First-principles data

HSE06 + spin-orbit coupling predicts that p-type transport in AlYSr2S5 (Cmc21) has a Seebeck coefficient S at T = 300 K and doping concentration 1e+18 cm⁻³ of 508 μV K⁻¹, a Seebeck coefficient S at T = 300 K and doping concentration 1e+19 cm⁻³ of 313 μV K⁻¹, a Seebeck coefficient S at T = 300 K and doping concentration 1e+20 cm⁻³ of 138 μV K⁻¹ and a Seebeck coefficient S at T = 300 K and doping concentration 1e+21 cm⁻³ of 48 μV K⁻¹.
HSE06 + spin-orbit coupling gives p-type transport in HfCaSiO5 (C2/c) a Seebeck coefficient S at T = 300 K and doping concentration 1e+18 cm⁻³ of 728 μV K⁻¹, a Seebeck coefficient S at T = 300 K and doping concentration 1e+19 cm⁻³ of 530 μV K⁻¹, a Seebeck coefficient S at T = 300 K and doping concentration 1e+20 cm⁻³ of 330 μV K⁻¹ and a Seebeck coefficient S at T = 300 K and doping concentration 1e+21 cm⁻³ of 124 μV K⁻¹.
HSE06 + spin-orbit coupling predicts that p-type transport in Au2BaF12 (P-4m2) has a Seebeck coefficient S at T = 300 K and doping concentration 1e+18 cm⁻³ of 697 μV K⁻¹, a Seebeck coefficient S at T = 300 K and doping concentration 1e+19 cm⁻³ of 499 μV K⁻¹, a Seebeck coefficient S at T = 300 K and doping concentration 1e+20 cm⁻³ of 305 μV K⁻¹ and a Seebeck coefficient S at T = 300 K and doping concentration 1e+21 cm⁻³ of 141 μV K⁻¹.
r2SCAN + spin-orbit coupling predicts that electrons as charge carriers in strontium aluminate (C2) has a Seebeck coefficient S at T = 300 K and doping concentration 1e+18 cm⁻³ of -387 μV K⁻¹, a Seebeck coefficient S at T = 300 K and doping concentration 1e+19 cm⁻³ of -198 μV K⁻¹ and a Seebeck coefficient S at T = 300 K and doping concentration 1e+20 cm⁻³ of -61 μV K⁻¹.